compound & symmetry & system & method & remark & isotropic ²⁹Si hyperfine coupling a [MHz] & axial ²⁹Si hyperfine coupling b (A∥ = a + 2b) [MHz] \\
\hline
4H-SiC & P63mc & Sc on Si's site next to vanadium (V, which isn't a vacancy) on Si's site, 4H polytype, charge +1, spin 1/2, on the quasi-cubic site of Si and the quasi-cubic site of Si, about C1 symmetry, nucleus: Si with 4 C at 1.86 to 1.88 Å, 1.86 Å from the atom with the most spin & r²SCAN on HSE06 geometries & the isotropic part lacks core polarization & 25.9 & -0.99 \\
Si & - & substitutional S (SSi), charge +1, spin 1/2, about Td symmetry, nucleus: Si with 4 Si at 2.35 to 2.36 Å, 3.86 Å from the atom with the most spin, mean of 12 alike & HSE & the isotropic part lacks core polarization & -3.76 & -0.43 \\